Computed values

Calculations on the band of the N-H stretch of hydrogen-bonded NH bonded to two Si (one mode per cell) at the reacting site after the step N-H* + SiMe3Cl → N-SiMe3* + HCl on NH<sub>2</sub>/NH-terminated β-Si<sub>3</sub>N<sub>4</sub>(0001) (6.0 NH<sub>2</sub> nm⁻², 6.0 NH nm⁻²) (computational cell 1.5 nm² in area) with rev-vdW-DF2 (remark: such values missed their lab check in r2SCAN+rVV10; the product may have lower forms) yield a vibrational frequency in the harmonic approximation of 3154 cm⁻¹. Calculations on the band of the bend of SiH bonded to Ge and two Si (2 modes per cell) at the reacting site after the step H* + H* → H2(g) (at two bonded surface atoms (Ge-H and Ge-H)) on hydrogen-terminated Si(110) surface (computational cell 1.3 nm² in area) with PBEsol (remark: the product may have lower forms) yield a harmonic vibrational frequency (intensity-weighted average) of 582 cm⁻¹. Calculations on a gain peak (mostly the O-H stretch of OH bonded to Hf; the higher in wavenumber of 2 such) in the infrared difference spectrum (after less before, reacting groups only, field normal to the surface, 20 cm-1 line width) of the step Hf-O-H* + SiCl4 → Hf-O-SiCl3* + HCl (earlier: HfCl4 binds at O-H and loses Cl as HCl, then H2O replaces the grafted group's Cl with OH, releasing HCl (three times)) on Q³ α-cristobalite SiO<sub>2</sub>(101) surface (4.9 SiOH nm⁻²) (computational cell 1.6 nm² in area) with r2SCAN+rVV10 (remark: such values missed their lab check in r2SCAN+rVV10; the product may have lower forms) yield a vibrational frequency in the harmonic approximation of 3862 cm⁻¹. With r2SCAN+rVV10, we obtain for the band of the O-H stretch of hydrogen-bonded OH bonded to two Hf (the lower in wavenumber of 2 such; one mode per cell) at the reacting site after the step O-H* + MoO2Cl2 → O-MoO2Cl* + HCl on hydroxylated m-HfO<sub>2</sub>(-111) (2.3 terminal OH and 2.3 μ-OH per nm²) (computational cell 1.3 nm² in area) (remark: such values missed their lab check in r2SCAN+rVV10; the product may have lower forms) a vibrational frequency in the harmonic approximation of 3248 cm⁻¹ and a harmonic vibrational frequency upon H-to-D isotopic substitution of 2368 cm⁻¹.